According to HSE06 on r2SCAN geometries, an O atom (bonded to 2 In, 1 Ga and 1 Zn; 3.10 Å from the defect) at an O vacancy (charge +2; the missing O was bonded to 2 In and 2 Ga; nearest metals Ga at 2.4 Å, In at 2.5 Å, Ga at 2.6 Å, In at 2.9 Å and In at 3.6 Å) in amorphous multicomponent oxide with In, Ga and Zn cations in a mole ratio of 2:3:1 (remark: such values missed their lab check; a learned potential made the glass) has a ¹⁷O NMR quadrupolar coupling parameter C_Q of -2.64 MHz. According to LDA on r2SCAN+rVV10 geometries, a freestanding (110)-oriented rutile TiO2 (P42/mnm) film 6 cation layers thick (2×1 lateral cell (38 Å²), no adsorbates, 1 substitutional Ce at Ti sites, dopants in cation layer 1 from the surface) (remark: the same calculation in r2SCAN+rVV10 missed its lab check) has a segregation energy per Ce atom from the film center, negative if favored of -0.772 eV per Ce.